Calculated properties

The band of the O-H stretch of weakly hydrogen-bonded OH bonded to two Al (the higher in wavenumber of 2 such; one mode per cell) at the reacting site before the step O-SiMe3* + ZnEt2 → O-ZnEt* + SiMe3Et (earlier: SiMe3(NMe2) binds at O-H and loses NMe2 as HNMe2) on hydroxyl-covered (0001) face of alpha-Al2O3 with 15.3 bridged OH groups/nm² (computational cell 1.4 nm² in area) was studied in PBEsol (remark: not checked against measurements; rough, from few k-points), where its absolute IR intensity A per cell (E ∥ surface, both directions summed) equals 18 km/mol.

Within PBEsol, the band of the O-H stretch of weakly hydrogen-bonded OH bonded to two Zn (the lower in wavenumber of 2 such; one mode per cell) at the reacting site before the step O-MoO2Cl* + H2O → O-MoO2(OH)* + HCl (earlier: MoO2Cl2 binds at O-H and loses Cl as HCl) on a-InGaZnO4 terminated by OH at an areal density of 6.9 nm⁻² (computational cell 1.2 nm² in area) (remark: not checked against measurements; one small patch, and a learned potential made the glass; rough, from few k-points) is found to have an absolute IR intensity A per cell (E ∥ surface, both directions summed) of 1300 km/mol.

The band of the bend of SiH bonded to three Si (4 modes per cell) at the reacting site before the step Br* + H* → HBr(g) (at two bonded surface atoms (Ge-Br and Ge-H)) on otherwise H-saturated Si(110) surface (computational cell 1.3 nm² in area) was studied in rev-vdW-DF2 (remark: not checked against measurements), where its IR band intensity per simulation cell (electric field along the surface normal) equals 2.0 km/mol.

The band of the Hf-O stretch of OH bonded to Hf (mixed with the motion of the slab's own bonds; the highest in wavenumber of 3 such; one mode per cell) at the reacting site before the step Hf-O-H* + ZnEt2 → Hf-O-ZnEt* + C2H6 (earlier: HfCl4 binds at O-H and loses Cl as HCl, then H2O replaces the grafted group's Cl with OH, releasing HCl (three times)) on hydroxylated (101) face of α-cristobalite SiO2 with 4.9 OH nm⁻² present as single silanols (computational cell 1.6 nm² in area) was studied in rev-vdW-DF2 (remark: not checked against measurements; less sure, as it couples to atoms that were held), where its IR band intensity per simulation cell (electric field along the surface normal) equals 87 km/mol.